DFT results

Cd2ZrO4 in Pbam / r²SCAN+D3(BJ)-ATM / static relative permittivity: 25.1
Be2Cd2STe3 in P-4m2 / PBEsol (remark: doubtful) / static relative permittivity: 13.2
HP-Bi2O3, +1.6% biaxial strain in the (0001) plane, other dimensions held / PBEsol / static relative permittivity: 43.4 [expt.: unstrained Bi2O3 (P21/c): static permittivity = 18.2 (298 K, at 2 MHz)]
Na2LaBiTe3S in Pm / r2SCAN / static relative permittivity: 22.4
BeCu2SiS4 in I-42m, +3% biaxial strain in the (100) plane, other dimensions held / r2SCAN / static relative permittivity: 9.0
Na2HfO3 in C2/c / PBEsol / static relative permittivity: 7.2
CaGeF6 in R-3, on the lattice of SrGeF6 / r2SCAN / static relative permittivity: 4.9
Mg2CdTe3 in Cmc21 / PBEsol / static relative permittivity: 8.9